Simulation summary

| Compound | Case | Method | Remark | Bader charge of the reacting Zn atom at the transition state [e] | Bader charge of the reacting C atom at the transition state [e] | Bader charge of the reacting O atom at the transition state [e] | Bader charge of the reacting H atom at the transition state [e] |
|---|---|---|---|---|---|---|---|
| hydroxylated rutile SnO2(110), with 4.7 terminal OH and 4.7 bridging OH per nm² | reaction O-ZnEt* + H2O → O-Zn(OH)* + C2H6 (co-reactant's ligand exchange; following O-H* + ZnEt2 → O-ZnEt* + C2H6; the grafted Zn is bonded to one O and one OH of the surface), 1.29 nm² cell | r2SCAN+rVV10 | sensitive to the slab's thickness | 1.26 | -0.39 | -1.25 | 0.45 |